DFT results

- ZnGaInO4 (space group P2/m), interstitial O neighboring W incorporated on the In sublattice (O_i–W_In), Ga and Zn ordered in rows, charge +3, on the In site with 6 O at 2.17 to 2.23 Å and the O site with 1 Ga at 1.94 Å and 3 In at 2.21 to 2.23 Å, atom: O with 1 O at 1.44 Å and 1 W at 2.01 Å, part of the defect: r2SCAN ΔSCF (remark: such values missed their lab check) O 1s core-level binding energy shift relative to the average over O sites in the perfect crystal 2.86 eV, O 1s BE shift due to initial-state effects, relative to the pristine bulk value averaged over O sites 2.85 eV, screening contribution to the O 1s binding-energy shift vs. the oxygen site average in the pristine crystal 0.01 eV